Calculated properties

O₄SbTl(1 0 0) (Cmmm, no. 65), 10.3 Å film | AM05 | work function 6.81 eV
AgCuLiTaTe₄ (P222, no. 16) | GGA-PBEsol | effective mass of electrons 0.92 m_e
Fe₂Rb₄S₅ (P-1, no. 2), V_Rb[0] (next to 6 S), 44-atom cell, from the pure elements | GGA-PBEsol (remark: not the ground state) | energy of formation 2.08 eV
MoTa₂Ti₆(0001) (P-3, no. 147), 11.2 Å film | HISS | work function 3.44 eV
HfVO4, (001) film, about 10 Å thick ({110} on the underlying tetragonal axes), with S for the outermost O | GGA-PBEsol | DOS near EF (about ±0.2 eV) 0.476 states/eV per atom | degree of spin polarisation around EF 92.23 % | maximum local spin moment 1.331 Bohr magnetons
CuNb₂Zn₃(10-10) (P6₃/mmc, no. 194), 4.3 Å film | GGA-PBEsol | DOS near EF (about ±0.2 eV) 0.667 states/eV per atom
ordered Ga₁.₅Al₁.₅N₂As (P3m1, no. 156), V_As[0] (next to 3 Al and 1 Ga), 36-atom cell | LDA | DOS near EF (about ±0.4 eV) 0.108 states/eV per atom
Ge₂Hf₂Ti (P4/mbm, no. 127), Cᵢ[0], 30-atom cell | AM05 | DOS near EF (about ±0.4 eV) 0.650 states/eV per atom